Computed values

| crystal | space group | case | theory | remark | highest Γ-point phonon frequency [1/cm] |
|---|---|---|---|---|---|
| V2S3 (vanadium sesquisulfide) | R-3c | at 2 gigapascals | PET-MAD-S 1.6 (machine-learned potential) | without LO-TO splitting | 445 |
| Ga2BP3 | P3m1 | - | DFT (PBEsol) | without LO-TO splitting | 720 |
| V3Mo2 | R-3m | uniaxial strain ∥ [0001]: -2.25%, transverse dimensions constant | PET-OMat-S (machine-learned potential) | without LO-TO splitting | 273 |
| ScAgZnAl | F-43m | on the lattice of ScCuZnAl | hybrid DFT (HSE06) | without LO-TO splitting | 283 |